1. YScSi2O7 (space group C2): PBE0 theoretical band gap E_g 7.54 eV
2. V2TiHfN4 (space group No. 10): SevenNet-l3i5 (machine-learned potential) formation energy from the elements -1.41 eV atom⁻¹
3. Al6NiCoRu (space group No. 156): GGA-PBEsol formation energy from the elements -0.32 eV atom⁻¹
4. V2TaK3O9 (space group No. 123): GGA-PBE (remark: doubtful: it includes the strain energy of another functional's geometry) formation energy from the elements -2.34 eV atom⁻¹
5. WTaS2Se2 (space group No. 187): revTPSS (remark: doubtful: it includes the strain energy of another functional's geometry) formation energy from the elements -0.77 eV atom⁻¹
6. BiSbSTe2 (space group No. 160): r²SCAN reciprocal of the direction-averaged inverse hole effective mass 0.326 m_0
7. WMg (space group No. 65), +1.5% biaxial strain parallel to (001): PET-OMAD-S (machine-learned potential) E_strained − E_unstrained 9.192 meV atom⁻¹, mean in-plane stress σ_∥ (positive = tensile) 5.774 GPa
8. WS2, 2D sheet: HSEsol EA 3.80 eV
9. NbC2 (space group P6/mmm), on the lattice of NbB2: WC theoretical band gap E_g 0.00 eV
10. Al3PAs2 (space group P63mc): GGA-PBEsol m_e* 0.38 m_0
11. FeCoNi2 (space group C2/m): GGA-PBE electronic DOS in a window of about ±0.2 eV centered on the Fermi energy 1.025 states/eV per atom, avg. Fermi velocity v_F 2.999 10⁵ m/s, spin polarisation in the vicinity of the Fermi level -69.64 %, maximum spin magnetic moment on a single atom 2.749 μ_B
12. NiPdSi2 (space group No. 31), +0.5% strain applied along the [001] axis: GGA-PBEsol longest center-to-vertex distance in the Pd coordination polyhedron 2.802 Å, average strain perpendicular to the loading direction -0.181 %
13. NbTa2Si6 (space group No. 21), -1.2% strain applied along the [010] axis: GGA-PBEsol electronic DOS in a window of about ±0.2 eV centered on the Fermi energy 0.355 states/eV per atom, E_strained − E_unstrained 2.453 meV atom⁻¹, σ_uniaxial (tensile > 0) -4.513 GPa
14. IrCaS2O (space group No. 63), at 5 GPa: MACE-MPA-0+D3(BJ) (machine-learned potential) V/N 15.1 Å³ per atom
15. Ni4CoSi10 (space group No. 166), -1% strain applied along the [0001] axis: GGA-PBE theoretical band gap E_g 0.00 eV
16. Ag2PbGeTe4 (space group Ama2): r²SCAN m_e* 0.73 m_0